DFT results

At the HSE06 hybrid DFT level, P on In's site next to P on In's site in zinc-blende InP (space group F-43m) (charge +1, spin 1/2, about C1 symmetry, nucleus: P with 3 P at 2.24 to 2.27 Å, part of the defect, 5.02 Å from the atom with the most spin) (remark: this charge is never the stable one; the isotropic part lacks core polarization) shows a ³¹P HFC A<sub>xx</sub> (principal value of smallest magnitude) of -8.11 MHz, a ³¹P principal hyperfine coupling constant (intermediate in magnitude) of -11.4 MHz and a largest-magnitude eigenvalue of A(³¹P) of -12.2 MHz.
At the HSE06 hybrid DFT level, P on N's site next to interstitial N in wurtzite GaN (space group P63mc) (charge 0, spin 1/2, about Cs symmetry, nucleus: P with 1 N at 1.61 Å and 4 Ga at 2.17 to 2.67 Å, part of the defect and with the most spin) (remark: the isotropic part lacks core polarization) shows a ³¹P HFC A<sub>xx</sub> (principal value of smallest magnitude) of -71.1 MHz, a ³¹P principal hyperfine coupling constant (intermediate in magnitude) of -77.7 MHz and a largest-magnitude eigenvalue of A(³¹P) of 588 MHz.